compound	space group	functional	magnetic moment per atom [Bohr magnetons per atom]
Cd2GeO4	Ama2	r2SCAN+rVV10	0.00
intermetallic CaYPd$_6$	P6$_3$/mmc, #194	r2SCAN	0.00